Calculated properties

Formula & Symmetry & Theory & Result & expt. \\
\hline
WZ aluminum arsenide & - & r2SCAN & modulus of rigidity (Hill average) 43.94 GPa; Young's modulus (Voigt–Reuss–Hill average) 110.6 GPa; elastic tensor component C$_{11}$ 140.9 GPa; elastic tensor component C$_{12}$ 51.48 GPa; elastic tensor component C$_{13}$ 35.10 GPa; elastic tensor component C$_{33}$ 161.9 GPa & AlAs (F-43m): shear modulus 42.4 GPa, Young's modulus 116 GPa \\
SrNiAuZn$_2$ & Cmcm & MACE-MPA-0 (machine-learned potential) & modulus of rigidity (Hill average) 20.36 GPa; Young's modulus (Voigt–Reuss–Hill average) 55.11 GPa; max. Γ phonon freq. (computed cell) 189.9 cm-1; enthalpy of mixing ΔH$_{mix}$ from the I4/mmm end members SrAu$_2$Zn$_2$ and SrNi$_2$Zn$_2$ -17.95 meV/atom; VRH Poisson's ratio 0.353; longitudinal sound speed in the polycrystalline material 3.385 km s⁻¹ & - \\
RhPdZn$_2$ & P4/mmm & PET-OMAD-S (machine-learned potential) & modulus of rigidity (Hill average) 67.99 GPa; Young's modulus (Voigt–Reuss–Hill average) 179.7 GPa; elastic tensor component C$_{11}$ 277.4 GPa; elastic tensor component C$_{12}$ 84.72 GPa; elastic tensor component C$_{13}$ 143.9 GPa; elastic tensor component C$_{33}$ 207.6 GPa & - \\
CsCuF$_5$ & Immm & PET-MAD-S 1.6 (machine-learned potential) & modulus of rigidity (Hill average) 13.31 GPa; Young's modulus (Voigt–Reuss–Hill average) 34.23 GPa; VRH Poisson's ratio 0.286; longitudinal sound speed in the polycrystalline material 3.221 km s⁻¹; transverse acoustic velocity v$_T$ in polycrystalline form 1.763 km s⁻¹; θ$_D$ from the mean sound velocity 231.5 K & - \\
YCuPb$_5$ & P4/mmm & PET-OMat-S (machine-learned potential) & modulus of rigidity (Hill average) 5.37 GPa; Young's modulus (Voigt–Reuss–Hill average) 15.52 GPa; elastic tensor component C$_{11}$ 49.81 GPa; elastic tensor component C$_{12}$ 49.07 GPa; elastic tensor component C$_{13}$ 37.39 GPa; elastic tensor component C$_{33}$ 71.11 GPa & - \\
In$_2$Ga$_3$P$_3$Te$_2$Se & Pmm2 & MACE-MPA-0 (machine-learned potential) & modulus of rigidity (Hill average) 20.09 GPa; Young's modulus (Voigt–Reuss–Hill average) 52.76 GPa; max. Γ phonon freq. (computed cell) 331.7 cm-1; enthalpy of mixing ΔH$_{mix}$ from the Pmm2 end members In$_2$Ga$_3$P$_3$Se$_3$ and In$_2$Ga$_3$P$_3$Te$_3$ 3.442 meV/atom; VRH Poisson's ratio 0.313; longitudinal sound speed in the polycrystalline material 3.874 km s⁻¹ & - \\
V2AlC & R3m & PET-OMat-S (machine-learned potential) & modulus of rigidity (Hill average) 124.1 GPa; Young's modulus (Voigt–Reuss–Hill average) 298.9 GPa; elastic tensor component C$_{11}$ 335.8 GPa; elastic tensor component C$_{12}$ 70.84 GPa; elastic tensor component C$_{13}$ 100.2 GPa; elastic tensor component C$_{33}$ 300.8 GPa & V2AlC (P63/mmc): shear modulus 116 GPa, Young's modulus 235 GPa \\
YGa2Si2 & P-3m1 & PET-OMat-S (machine-learned potential) & modulus of rigidity (Hill average) 39.87 GPa; Young's modulus (Voigt–Reuss–Hill average) 98.35 GPa; elastic tensor component C$_{11}$ 115.8 GPa; elastic tensor component C$_{12}$ 44.21 GPa; elastic tensor component C$_{13}$ 39.85 GPa; elastic tensor component C$_{33}$ 82.49 GPa & - \\
Mo$_4$Ag & I4/m & PBEsol & modulus of rigidity (Hill average) 69.62 GPa; Young's modulus (Voigt–Reuss–Hill average) 190.1 GPa; elastic tensor component C$_{11}$ 327.3 GPa; elastic tensor component C$_{12}$ 168.2 GPa; elastic tensor component C$_{13}$ 195.2 GPa; elastic tensor component C$_{33}$ 348.4 GPa & - \\
Cs$_2$SnS$_2$O$_8$ & R-3m & MACE-MPA-0 (machine-learned potential) & modulus of rigidity (Hill average) 9.57 GPa; Young's modulus (Voigt–Reuss–Hill average) 25.47 GPa; elastic tensor component C$_{11}$ 53.55 GPa; elastic tensor component C$_{12}$ 30.61 GPa; elastic tensor component C$_{13}$ 12.42 GPa; elastic tensor component C$_{33}$ 28.48 GPa & - \\
TaNiP & P6$_3$/mmc & PET-OMat-S (machine-learned potential) & modulus of rigidity (Hill average) 108.7 GPa; Young's modulus (Voigt–Reuss–Hill average) 282.1 GPa; elastic tensor component C$_{11}$ 392.2 GPa; elastic tensor component C$_{12}$ 203.8 GPa; elastic tensor component C$_{13}$ 147.0 GPa; elastic tensor component C$_{33}$ 329.9 GPa & - \\
KLi2Sb & R3m & PET-OMat-S+D3(BJ) (machine-learned potential) & modulus of rigidity (Hill average) 10.25 GPa; Young's modulus (Voigt–Reuss–Hill average) 25.98 GPa; elastic tensor component C$_{11}$ 60.22 GPa; elastic tensor component C$_{12}$ 9.76 GPa; elastic tensor component C$_{13}$ 0.60 GPa; elastic tensor component C$_{33}$ 34.05 GPa & - \\
Ti3RuZn4 & P4/mmm & MACE-MPA-0 (machine-learned potential) & modulus of rigidity (Hill average) 47.46 GPa; Young's modulus (Voigt–Reuss–Hill average) 123.4 GPa; elastic tensor component C$_{11}$ 168.2 GPa; elastic tensor component C$_{12}$ 67.73 GPa; elastic tensor component C$_{13}$ 80.78 GPa; elastic tensor component C$_{33}$ 131.5 GPa & - \\
GaAlAs2 & P3m1 & PBEsol & modulus of rigidity (Hill average) 40.02 GPa; Young's modulus (Voigt–Reuss–Hill average) 101.0 GPa; elastic tensor component C$_{11}$ 130.0 GPa; elastic tensor component C$_{12}$ 47.57 GPa; elastic tensor component C$_{13}$ 32.90 GPa & - \\
KLi$_4$NBr$_2$ & R-3m & MACE-MPA-0 (machine-learned potential) & modulus of rigidity (Hill average) 19.69 GPa; Young's modulus (Voigt–Reuss–Hill average) 48.91 GPa; elastic tensor component C$_{11}$ 52.79 GPa; elastic tensor component C$_{12}$ 24.23 GPa; elastic tensor component C$_{13}$ 14.94 GPa; elastic tensor component C$_{33}$ 70.72 GPa & - \\
Ca$_2$Zn$_3$ & P-3m1 & PET-OMat-S (machine-learned potential) & modulus of rigidity (Hill average) 16.09 GPa; Young's modulus (Voigt–Reuss–Hill average) 40.28 GPa; elastic tensor component C$_{11}$ 66.74 GPa; elastic tensor component C$_{12}$ 25.43 GPa; elastic tensor component C$_{13}$ 14.33 GPa; elastic tensor component C$_{33}$ 28.39 GPa & - \\
ScPdAs & Pnma & PBEsol & modulus of rigidity (Hill average) 65.19 GPa; Young's modulus (Voigt–Reuss–Hill average) 168.8 GPa; max. Γ phonon freq. (computed cell) 268.4 cm-1; VRH Poisson's ratio 0.295; longitudinal sound speed in the polycrystalline material 5.447 km s⁻¹; transverse acoustic velocity v$_T$ in polycrystalline form 2.939 km s⁻¹ & - \\
MgYZn$_4$ & P6/mmm & MACE-MPA-0 (machine-learned potential) & modulus of rigidity (Hill average) 35.56 GPa; Young's modulus (Voigt–Reuss–Hill average) 88.92 GPa; elastic tensor component C$_{11}$ 130.1 GPa; elastic tensor component C$_{12}$ 36.09 GPa; elastic tensor component C$_{13}$ 33.14 GPa; elastic tensor component C$_{33}$ 82.30 GPa & - \\
Zr$_5$MoN$_6$ & P-3m1 & PET-OMAD-S (machine-learned potential) & modulus of rigidity (Hill average) 110.2 GPa; Young's modulus (Voigt–Reuss–Hill average) 289.1 GPa; elastic tensor component C$_{11}$ 383.4 GPa; elastic tensor component C$_{12}$ 183.3 GPa; elastic tensor component C$_{13}$ 200.0 GPa; elastic tensor component C$_{33}$ 365.4 GPa & - \\
SrAg2Se2 & P-3m1 & PET-OMAD-S (machine-learned potential) & modulus of rigidity (Hill average) 15.53 GPa; Young's modulus (Voigt–Reuss–Hill average) 42.44 GPa; elastic tensor component C$_{11}$ 85.24 GPa; elastic tensor component C$_{12}$ 42.30 GPa; elastic tensor component C$_{13}$ 36.95 GPa; elastic tensor component C$_{33}$ 76.51 GPa & - \\
CsRb4ICl4 & Imm2 & PET-OMAD-S (machine-learned potential) & modulus of rigidity (Hill average) 6.75 GPa; Young's modulus (Voigt–Reuss–Hill average) 17.43 GPa; max. Γ phonon freq. (computed cell) 143.8 cm-1; enthalpy of mixing ΔH$_{mix}$ from the Immm end members CsRb$_4$I$_5$ and CsRb$_4$Cl$_5$ 14.40 meV/atom; VRH Poisson's ratio 0.291; longitudinal sound speed in the polycrystalline material 2.687 km s⁻¹ & - \\
Ca$_2$Rh$_3$Al & R-3m & PET-OMat-S (machine-learned potential) & modulus of rigidity (Hill average) 43.48 GPa; Young's modulus (Voigt–Reuss–Hill average) 114.5 GPa; elastic tensor component C$_{11}$ 176.9 GPa; elastic tensor component C$_{12}$ 72.17 GPa; elastic tensor component C$_{13}$ 64.25 GPa; elastic tensor component C$_{33}$ 182.4 GPa & - \\
RbPtO$_6$Br & P312 & PBEsol & modulus of rigidity (Hill average) 27.51 GPa; Young's modulus (Voigt–Reuss–Hill average) 71.33 GPa; elastic tensor component C$_{11}$ 171.1 GPa; elastic tensor component C$_{12}$ 79.33 GPa; elastic tensor component C$_{13}$ 18.28 GPa & - \\
NaRbTe & F-43m & PBEsol & modulus of rigidity (Hill average) 3.28 GPa; Young's modulus (Voigt–Reuss–Hill average) 9.20 GPa; elastic tensor component C$_{11}$ 25.74 GPa; elastic tensor component C$_{12}$ 10.17 GPa; elastic tensor component C$_{44}$ 1.68 GPa & - \\